## orthorhombic Sr2Au2ZnSi5 (No. 38), uniaxially strained by -0.5% along [100]
DFT-LDA results
volume: 18.9 Å³ per atom

## CsRbNaIrCl6 (F-43m)
HSE06 hybrid DFT results
remark: doubtful: it includes the strain energy of another functional's geometry
energy of mixing from Rb2NaIrCl6 and Cs2NaIrCl6 in the Fm-3m structure: 1.118 meV/atom

## tetragonal VMoN (No. 129), keeping the TaMoN lattice
HISS+SOC results
density of states within about 0.2 eV of the Fermi level: 0.453 states/eV per atom

## tetragonal Mo2IrZn (No. 123), keeping the Fe2IrZn lattice
HSE06 hybrid DFT results
remark: without LO-TO splitting
top optical phonon: 295 cm⁻¹

## monoclinic Ag3In2GaTe6 (No. 5)
r²SCAN+D3(BJ)-ATM results
energy of formation: -0.32 eV per atom

## rhombohedral SrCaBr2 (No. 166)
DFT (PBEsol) results
lowest optical phonon at the zone centre (negative if imaginary): 32.40 cm⁻¹

## monoclinic Cd2Si2P3Sb (No. 5)
MACE-MPA-0 (machine-learned potential) results
bulk modulus: 67 GPa

## tetragonal Ga2AsSb (No. 115), under biaxial strain of +1.5% in the (001) plane
r2SCAN meta-GGA results
energy relative to the unstrained cell: 3.608 meV/atom
mean in-plane stress, positive in tension: 1.510 GPa

## Cs2NaInCl6 (Fm-3m)
DFT (PBEsol) results
mean electronic relative permittivity: 2.977
long-wavelength refractive index (mean over directions): 1.725
birefringence (extraordinary less ordinary index): 0.000

## orthorhombic MnNi5 (No. 65)
PBEsol+DMFT results
largest lasting moment of a d shell in the paramagnet: 3.485 μB
largest instantaneous moment of a d shell: 3.656 μB

## monoclinic Fe4CoNiB4 (No. 12)
HSE03 results
remark: doubtful: the cell and its end members may not have kept one structure
energy of mixing from Fe2NiB2 and Fe2CoB2 in the Cmmm structure: -9.187 meV/atom

## monoclinic Ba2SnPbO6 (No. 12)
r2SCAN meta-GGA results
remark: doubtful
mean electronic relative permittivity: 5.631
long-wavelength refractive index (mean over directions): 2.373

## hexagonal Hf2Nb2Al3 (No. 191)
PET-OMat-S (machine-learned potential) results
bulk modulus: 134 GPa

## monoclinic Pb5SeTe4 (No. 12)
DFT (PBEsol) results
volume: 32.4 Å³ per atom

## orthorhombic TaPd2 (No. 71), under biaxial strain of +2.4% in the (001) plane
optPBE-vdW results
remark: without LO-TO splitting
top optical phonon: 198 cm⁻¹

## tetragonal NbAs (No. 109), under biaxial strain of +1% in the (110) plane
r2SCAN meta-GGA results
lattice constant a: 3.467 Å
lattice constant c: 11.90 Å
density: 7.794 g/cm³
mean distance to the nearest neighbour: 2.626 Å
shortest distance from As to its first shell of neighbours: 2.626 Å
longest distance from As to its first shell of neighbours: 2.657 Å
expt.: unstrained NbAs (NbAs type, I41md): a = 3.452, c = 11.68 Å; unstrained NbAs (tetragonal, I41md): density = 7.93 g/cm³

## trigonal Ga4B2As5Sb (No. 156)
DFT (PBEsol) results
bulk modulus: 80 GPa

## tetragonal Nb5Cr (No. 123)
HSE06 hybrid DFT results
volume: 16.7 Å³ per atom

## hexagonal Zr2PtPdSi2 (No. 187)
HISS+SOC results
density of states within about 0.2 eV of the Fermi level: 0.553 states/eV per atom

## rhombohedral Hf2Cr3Mn (No. 166), uniaxially strained by +1.2% along [11-20]
r2SCAN meta-GGA results
lattice constant a: 4.961 Å
lattice constant c: 12.11 Å
density: 10.87 g/cm³
mean distance to the nearest neighbour: 2.614 Å
shortest distance from Mn to its first shell of neighbours: 2.474 Å
longest distance from Mn to its first shell of neighbours: 2.480 Å

## tetragonal Ga2Te5 (No. 87), uniaxially strained by +2.25% along [100]
DFT-LDA results
volume: 29.7 Å³ per atom

## monoclinic CuBrCl (No. 10)
DFT-LDA results
calculated band gap: 0.00 eV

## trigonal TlGeSbCl6 (No. 149)
DFT (PBEsol) results
elastic constant C13: 13.10 GPa
elastic constant C33: 15.33 GPa
elastic constant C44: 7.39 GPa
Poisson's ratio (Hill average): 0.363
longitudinal speed of sound in a polycrystal: 2.545 km/s
transverse speed of sound in a polycrystal: 1.181 km/s

## cubic Rb2LiMoF6 (No. 225)
PET-OMat-S (machine-learned potential) results
lowest optical phonon at the zone centre (negative if imaginary): 88.35 cm⁻¹

## tetragonal Mg2HfZn3 (No. 123)
DFT (PBEsol) results
lowest optical phonon at the zone centre (negative if imaginary): 86.16 cm⁻¹

## tetragonal NaHgSbTe4 (No. 82)
mBJ results
calculated smallest direct gap: 1.284 eV

## Cu7In (Fm-3m)
DFT-LDA results
energy of formation: 0.04 eV per atom

## tetragonal Tl2CdGeS4 (No. 121)
AM05 results
volume: 24.6 Å³ per atom

## LaIr2B2C (I4/mmm)
DFT (PBEsol) results
density of states within about 0.2 eV of the Fermi level: 0.402 states/eV per atom

## hexagonal Hf2CSi (No. 194)
DFT (PBEsol) results
volume: 15.1 Å³ per atom

## trigonal RbGeSbBr6 (No. 149), uniaxially strained by +1% along [0001]
DFT (PBEsol) results
energy relative to the unstrained cell: 0.062 meV/atom
uniaxial stress, positive in tension: 0.053 GPa

## rhombohedral CoAgCu3 (No. 160)
EAM (force field) results
elastic constant C44: 29.20 GPa
Poisson's ratio (Hill average): 0.384
longitudinal speed of sound in a polycrystal: 4.316 km/s
transverse speed of sound in a polycrystal: 1.876 km/s
elastic Debye temperature: 268.2 K